With r2SCAN meta-GGA, we obtain for GaAuCu (space group Ama2) an unscreened Drude plasma energy of 7.33 eV, a minimum Drude plasma frequency over polarization directions of 7.04 eV, an energy of the lowest plasmon mode of 12.69 eV, a LSPR quality factor −ε′/ε″ (λ = 633 nm) of 0.83, a fraction of incident sunlight absorbed by an opaque specimen of 28 % and a daylight transmittance of a 10 nm film of 25 %.

Calculations on Zn5Ir2Ca5 (space group C2/m) with r2SCAN meta-GGA yield an unscreened Drude plasma energy of 3.14 eV, a minimum Drude plasma frequency over polarization directions of 2.62 eV, an energy of the lowest plasmon mode of 10.91 eV, a LSPR quality factor −ε′/ε″ (λ = 633 nm) of 0.35, a fraction of incident sunlight absorbed by an opaque specimen of 39 % and a daylight transmittance of a 10 nm film of 36 %.

With r2SCAN meta-GGA, we obtain for GaZn2La (space group P63/mmc) an unscreened Drude plasma energy of 3.57 eV, a minimum Drude plasma frequency over polarization directions of 3.45 eV, an energy of the lowest plasmon mode of 12.72 eV, a LSPR quality factor −ε′/ε″ (λ = 633 nm) of 0.36, a fraction of incident sunlight absorbed by an opaque specimen of 38 % and a daylight transmittance of a 10 nm film of 20 %.

With r2SCAN meta-GGA, we obtain for AlAu3Y4 (space group Pmm2) an unscreened Drude plasma energy of 2.93 eV, a minimum Drude plasma frequency over polarization directions of 1.69 eV, an energy of the lowest plasmon mode of 12.75 eV, a LSPR quality factor −ε′/ε″ (λ = 633 nm) of 0.53, a fraction of incident sunlight absorbed by an opaque specimen of 40 % and a daylight transmittance of a 10 nm film of 38 %.

With r2SCAN meta-GGA, we obtain for HoCuAl (space group P-62m) an unscreened Drude plasma energy of 3.94 eV, a minimum Drude plasma frequency over polarization directions of 3.57 eV, an energy of the lowest plasmon mode of 14.52 eV, a LSPR quality factor −ε′/ε″ (λ = 633 nm) of 0.05, a fraction of incident sunlight absorbed by an opaque specimen of 42 % and a daylight transmittance of a 10 nm film of 24 %.

Calculations on K3Nb8O21 (space group P63/mcm) with r2SCAN meta-GGA yield an unscreened Drude plasma energy of 1.47 eV, a minimum Drude plasma frequency over polarization directions of 1.32 eV, an energy of the lowest plasmon mode of 0.79 eV, a photon-energy span of the clear window above the plasmon of 2.97 eV, a fraction of incident sunlight absorbed by an opaque specimen of 85 % and a daylight transmittance of a 10 nm film of 92 %.

Calculations on RhAu4 (space group I4/m) with r2SCAN meta-GGA yield an unscreened Drude plasma energy of 4.36 eV, a minimum Drude plasma frequency over polarization directions of 4.15 eV, an energy of the lowest plasmon mode of 22.72 eV, a LSPR quality factor −ε′/ε″ (λ = 633 nm) of 0.23, a fraction of incident sunlight absorbed by an opaque specimen of 38 % and a daylight transmittance of a 10 nm film of 17 %.

Calculations on Pb2MgLi (space group P4/mmm) with r2SCAN meta-GGA yield an unscreened Drude plasma energy of 8.84 eV, a minimum Drude plasma frequency over polarization directions of 8.77 eV, an energy of the lowest plasmon mode of 3.02 eV, a photon-energy span of the clear window above the plasmon of 0.00 eV, a LSPR quality factor −ε′/ε″ (λ = 633 nm) of 6.5 and a fraction of incident sunlight absorbed by an opaque specimen of 12 %.

Calculations on AlNi2Sc2 (space group Immm) with r2SCAN meta-GGA yield an unscreened Drude plasma energy of 4.16 eV, a minimum Drude plasma frequency over polarization directions of 2.31 eV, an energy of the lowest plasmon mode of 14.16 eV, a LSPR quality factor −ε′/ε″ (λ = 633 nm) of 0.04, a fraction of incident sunlight absorbed by an opaque specimen of 41 % and a daylight transmittance of a 10 nm film of 28 %.

Calculations on Pd2CuIn (space group P4/mmm) with r2SCAN meta-GGA yield an unscreened Drude plasma energy of 5.11 eV, a minimum Drude plasma frequency over polarization directions of 4.46 eV, a LSPR quality factor −ε′/ε″ (λ = 633 nm) of 0.47, a fraction of incident sunlight absorbed by an opaque specimen of 33 %, a daylight transmittance of a 10 nm film of 28 % and a spectral extent of optical hyperbolicity of 0.00 eV.

Calculations on MgPd4Al3 (space group P4/mmm) with r2SCAN meta-GGA yield an unscreened Drude plasma energy of 7.84 eV, a minimum Drude plasma frequency over polarization directions of 7.71 eV, an energy of the lowest plasmon mode of 17.42 eV, a LSPR quality factor −ε′/ε″ (λ = 633 nm) of 4.1, a fraction of incident sunlight absorbed by an opaque specimen of 24 % and a daylight transmittance of a 10 nm film of 68 %.

With r2SCAN meta-GGA, we obtain for Sc4COS2 (space group P2/m) an unscreened Drude plasma energy of 3.82 eV, a minimum Drude plasma frequency over polarization directions of 3.36 eV, an energy of the lowest plasmon mode of 18.17 eV, a fraction of incident sunlight absorbed by an opaque specimen of 58 %, a daylight transmittance of a 10 nm film of 66 % and a spectral extent of optical hyperbolicity of 0.00 eV.

Calculations on Rh6Mg5As (space group Immm) with r2SCAN meta-GGA yield an unscreened Drude plasma energy of 4.62 eV, a minimum Drude plasma frequency over polarization directions of 4.21 eV, an energy of the lowest plasmon mode of 17.48 eV, a LSPR quality factor −ε′/ε″ (λ = 633 nm) of 0.24, a fraction of incident sunlight absorbed by an opaque specimen of 40 % and a daylight transmittance of a 10 nm film of 28 %.

Calculations on Cu3SiS4 (space group Pmn21) with r2SCAN meta-GGA yield an unscreened Drude plasma energy of 2.18 eV, a minimum Drude plasma frequency over polarization directions of 1.87 eV, an energy of the lowest plasmon mode of 1.20 eV, a photon-energy span of the clear window above the plasmon of 2.16 eV, a fraction of incident sunlight absorbed by an opaque specimen of 73 % and a daylight transmittance of a 10 nm film of 86 %.

With r2SCAN meta-GGA, we obtain for Sr2Rh4InGe3 (space group P-4m2) an unscreened Drude plasma energy of 3.78 eV, a minimum Drude plasma frequency over polarization directions of 3.08 eV, an energy of the lowest plasmon mode of 13.41 eV, a LSPR quality factor −ε′/ε″ (λ = 633 nm) of 0.37, a fraction of incident sunlight absorbed by an opaque specimen of 39 % and a daylight transmittance of a 10 nm film of 31 %.

Calculations on Dy4RhIn (space group F-43m) with r2SCAN meta-GGA yield an unscreened Drude plasma energy of 1.30 eV, an energy of the lowest plasmon mode of 12.67 eV, a fraction of incident sunlight absorbed by an opaque specimen of 43 %, a daylight transmittance of a 10 nm film of 24 % and an interband ε_2 averaged over 800–2500 nm of 43.

With r2SCAN+rVV10, we obtain for Sr2GaBi5 (space group I4mm) an unscreened Drude plasma energy of 5.39 eV, a minimum Drude plasma frequency over polarization directions of 4.25 eV, an energy of the lowest plasmon mode of 12.52 eV, a LSPR quality factor −ε′/ε″ (λ = 633 nm) of 0.69, a fraction of incident sunlight absorbed by an opaque specimen of 28 % and a daylight transmittance of a 10 nm film of 22 %.

Calculations on MgTb2 (space group I4/mmm) with r2SCAN meta-GGA yield an unscreened Drude plasma energy of 2.88 eV, a minimum Drude plasma frequency over polarization directions of 2.55 eV, an energy of the lowest plasmon mode of 12.01 eV, a fraction of incident sunlight absorbed by an opaque specimen of 41 %, a daylight transmittance of a 10 nm film of 22 % and a spectral extent of optical hyperbolicity of 0.00 eV.

Calculations on LaIrPtGe2 (space group P4/nmm) with r2SCAN meta-GGA yield an unscreened Drude plasma energy of 3.93 eV, a minimum Drude plasma frequency over polarization directions of 1.89 eV, an energy of the lowest plasmon mode of 13.92 eV, a fraction of incident sunlight absorbed by an opaque specimen of 47 %, a daylight transmittance of a 10 nm film of 29 % and a spectral extent of optical hyperbolicity of 0.00 eV.

Calculations on AlMg2Sc3 (space group P-3m1) with r2SCAN meta-GGA yield an unscreened Drude plasma energy of 3.73 eV, an energy of the lowest plasmon mode of 12.80 eV, a LSPR quality factor −ε′/ε″ (λ = 633 nm) of 0.19, a fraction of incident sunlight absorbed by an opaque specimen of 44 %, a daylight transmittance of a 10 nm film of 26 % and a spectral extent of optical hyperbolicity of 0.00 eV.

With r2SCAN meta-GGA, we obtain for UMn2 (space group Fd-3m) an unscreened Drude plasma energy of 3.05 eV, an energy of the lowest plasmon mode of 10.71 eV, a LSPR quality factor −ε′/ε″ (λ = 633 nm) of 0.26, a fraction of incident sunlight absorbed by an opaque specimen of 36 %, a daylight transmittance of a 10 nm film of 16 % and an interband ε_2 averaged over 800–2500 nm of 57.

With r2SCAN meta-GGA, we obtain for Zn5Pd4Ir (space group P4/mmm) an unscreened Drude plasma energy of 5.75 eV, a minimum Drude plasma frequency over polarization directions of 4.67 eV, a LSPR quality factor −ε′/ε″ (λ = 633 nm) of 0.50, a fraction of incident sunlight absorbed by an opaque specimen of 36 %, a daylight transmittance of a 10 nm film of 35 % and a spectral extent of optical hyperbolicity of 0.00 eV.

Calculations on GaPd4Sc5 (space group P4/mmm) with r2SCAN meta-GGA yield an unscreened Drude plasma energy of 5.17 eV, a minimum Drude plasma frequency over polarization directions of 4.21 eV, an energy of the lowest plasmon mode of 11.52 eV, a LSPR quality factor −ε′/ε″ (λ = 633 nm) of 0.55, a fraction of incident sunlight absorbed by an opaque specimen of 40 % and a daylight transmittance of a 10 nm film of 48 %.

Calculations on Mo5Nb6Ta (space group Cmmm) with r2SCAN meta-GGA yield an unscreened Drude plasma energy of 6.72 eV, a minimum Drude plasma frequency over polarization directions of 6.15 eV, an energy of the lowest plasmon mode of 10.74 eV, a LSPR quality factor −ε′/ε″ (λ = 633 nm) of 0.15, a fraction of incident sunlight absorbed by an opaque specimen of 31 % and a daylight transmittance of a 10 nm film of 19 %.